Compound; Symmetry; Case; Theory; Remark; Result
Ca2MnCl6; R-3; -; r²SCAN+rVV10; doubtful; hole eff. mass (directional harmonic avg.) 5.624 m₀
rhombohedral Al4ZnP4S; R3m; -; MVS; -; hole eff. mass (directional harmonic avg.) 0.508 m₀
rhombohedral indium gallium zinc oxide; R3m; +4.5% shear strain between [11-20] and [1-100]; mBJ; doubtful; hole eff. mass (directional harmonic avg.) 1.828 m₀
triclinic C14H14I2N2OZn; P-1; -; rVV10; doubtful; hole eff. mass (directional harmonic avg.) 1.932 m₀
tetragonal Pb2CsF5; I4/mmm; -; DFT (LDA); -; "hole eff. mass (directional harmonic avg.) 0.834 m₀; C11 107.9 GPa; C12 61.44 GPa; C13 12.18 GPa; C33 52.51 GPa"
CsRb2CdF5; Immm; -2.25% biaxial strain in the (100) plane, other dimensions held; GLLB-SC; doubtful; hole eff. mass (directional harmonic avg.) 2.074 m₀
monoclinic HgPb5S6; C2/m; +0.8% biaxial strain in the (001) plane; DFT (PBEsol); -; "hole eff. mass (directional harmonic avg.) 0.301 m₀; strain energy E_s 0.632 meV atom⁻¹; mean in-plane normal stress in the tension-positive convention 0.570 GPa"
YRhH6; R-3m; -; DFT (r2SCAN); -; hole eff. mass (directional harmonic avg.) 0.265 m₀